Q: What does optB88-vdW//rev-vdW-DF2 give for the reaction cyclo[CH(SiCl2)CHCHCHCH]* → (Cp)* + SiCl2* on Co/Si-terminated CoSi(100) (remark: not checked against measurements)?
A: The reaction energy (each species adsorbed separately) is 0.36 eV.

Q: What does transition-state theory on PBE0-D3(BJ) give for the gas-phase reaction GeH3(NHtBu) → GeH3(NH2) + Me2C=CH2 (remark: not checked against measurements)?
A: The log10 of the high-pressure rate constant in s⁻¹ (200 °C) is -16.9, the log10 of the high-pressure rate constant in s⁻¹ (300 °C) is -11.6 and the log10 of the high-pressure rate constant in s⁻¹ (400 °C) is -7.8.

Task: estimate the r²SCAN result for the complex formed by H in an interstitial position and a N-on-B antisite in hexagonal boron nitride (at the measured lattice, charge +1, C3v symmetry, atom: the defect's H, with 1 N as neighbours).
Answer: single-atom (Einstein) wavenumber (stiffest axis, with all other atoms held) 2788 cm-1, single-atom (Einstein) wavenumber (middle axis, with all other atoms held) 1467 cm-1 and single-atom (Einstein) wavenumber (softest axis, with all other atoms held) 1465 cm-1

Task: estimate the r2SCAN+rVV10 result for a surface O atom (bonded to 2 Hf, and to B of the adsorbate; 0.6 Å below the adsorbate-free surface's top heavy atom) beside intact adsorbed BCl3 on hydroxylated monoclinic HfO2(-111), with 2.3 terminal OH and 2.3 bridging OH per nm² (coverage 0.76 per nm²) (remark: a bond of the surface opens).
Answer: shortest bond length O-Hf 2.13 Å, longest bond length O-Hf 2.22 Å and bond length O-B (to the adsorbate) 1.38 Å

Q: What does LDA give for wurtzite AlN with 33.3% In on the cation sublattice ((0001) film at -2% biaxial strain, one quasi-random Al32In16N48 cell) (remark: not checked against measurements)?
A: The lattice constant a is 3.155 Å and the lattice constant c is 5.262 Å.

Task: estimate the HSE06 result for the complex formed by a N vacancy defect and P at the N position in wurtzite gallium nitride (P6_3mc, no. 186) (in its lowest form at each charge) (remark: not checked against measurements).
Answer: lowest principal value of the elastic dipole (positive if it expands the crystal) (charge 0) 10.0 eV, middle principal value of the elastic dipole (positive if it expands the crystal) (charge 0) 11.4 eV and highest principal value of the elastic dipole (positive if it expands the crystal) (charge 0) 23.5 eV

Q: What does r2SCAN+rVV10 give for P-doped wurtzite Al0.75Sc0.25N (4.17% anion substitution) (stress-free, one quasi-random Al36Sc12P2N46 cell)?
A: The effective coordination number of Al is 3.9, the mean bond length of Al is 1.905 Å, the effective coordination number of Sc is 3.9, the mean bond length of Sc is 2.092 Å, the effective coordination number of N is 3.8 and the mean bond length of N is 1.933 Å.

Task: estimate the ωB97M-V//PBE0-D3(BJ) result for the gas-phase reaction Zn(iPr-fmd)2 → Zn(iPr-fmd) + iPr-fmd (iPr-fmd: N,N'-diisopropylformamidinato) (remark: not checked against measurements).
Answer: bond dissociation enthalpy at 298 K 371.1 kJ/mol, Gibbs energy of reaction at 298 K and 1 bar 306 kJ/mol, Gibbs energy of reaction at 500 K and 1 bar 259 kJ/mol and Gibbs energy of reaction at 700 K and 1 bar 212 kJ/mol

Task: estimate the HSE06 result for the +2 charge state of a peroxide created by self-trapping of holes in a-In-Ga-O (In-to-Ga ratio of 2 to 1) (on atoms within a few Å of an O site at the top of the valence band, originally bonded to Ga at 1.82 Å, In at 2.11 Å, In at 2.25 Å) (remark: a learned potential made the glass; not checked against measurements, and a related check on crystals missed; a single hole may be bound too weakly; one site in one model).
Answer: effective correlation energy U -0.59 eV

Task: estimate the r²SCAN result for wurtzite-type GaN with magnesium substituted on 4.17% and niobium on 2.08% of the cation sites (stress-free, one quasi-random Ga45Mg2NbN48 cell, single domain) (remark: the same calculation in r2SCAN+rVV10 missed its lab check).
Answer: piezoelectric constant d33 2.9 pm/V, piezoelectric constant d31 -1.4 pm/V, piezoelectric constant d15 -2.9 pm/V and piezoelectric constant d33,f of a clamped film (along c) 2.13 pm/V

Task: estimate the optB88-vdW//rev-vdW-DF2 result for the decomposition of chemisorbed or physisorbed AlFI2 to surface-bound AlI2 and F on Al/Ni-terminated NiAl(110) (remark: this method puts whole depositions too far uphill; a bond is so stretched that an adsorbate may be little more than its pieces).
Answer: reaction energy (each species adsorbed separately) 0.70 eV

Task: estimate the r2SCAN molecular dynamics result for the recoil ejection of Se from the surface of monolayer of WSe2 (kick 25° from the outward normal at a random open azimuth to the Se atom, which has 3 Se-W bonds to the surface and is outermost, 1.51 nm² cell at 0 K, one trajectory after a recoil of 6.472 eV).
Answer: force pulling the Se back (at 14.73 fs) 3.66 eV/Å, force pulling the Se back (at 34.99 fs) 3.15 eV/Å, force pulling the Se back (at 59.7 fs) 1.87 eV/Å, force pulling the Se back (at 100.56 fs) 0.29 eV/Å, force pulling the Se back (at 142.56 fs) 0.13 eV/Å and force pulling the Se back (at 190.56 fs) 0.13 eV/Å